First-principles data

| Crystal | Method | Remark | Total spin moment, charge state +1 [μ_B] | Total spin moment, charge state -1 [μ_B] |
|---|---|---|---|---|
| silver atom replacing platinum in a free-standing 1T-PtSe$_2$ monolayer | HSE06 hybrid DFT | the spin is unsure; such sites, shapes and spins missed their lab check | 0.0 | 0.0 |